Computed values

amorphous InGaZnO4, O atom (bonded to 1 In, 1 Ga and 2 Zn at 1.93 to 2.24 Å), defect-free, quenched sample 6
functional: DFT (r2SCAN)
remark: such values missed their lab check; a learned potential made the glass
¹⁷O C_Q: -0.96 MHz
asymmetry parameter of the nuclear quadrupole interaction: 0.75